Simulation summary

Q: What does r2SCAN-D4//ωB97X-D3(BJ) give for the gas-phase dissociative ionization e⁻ + PMe2(NiPr2) → PMe(NiPr2) + CH3⁺ + 2 e⁻ (remark: not checked against measurements)?
A: The thermochemical threshold energy at 0 K is 12.86 eV.